Simulation summary

Q: What does DFT-r2SCAN give for CaAg4Ga2 (P42/mnm)?
A: The magnetization M is 0.00 μB per atom.

Q: What does DFT-r2SCAN give for Mg2SnS4 (No. 62)?
A: The ΔH_f is -1.16 eV/atom.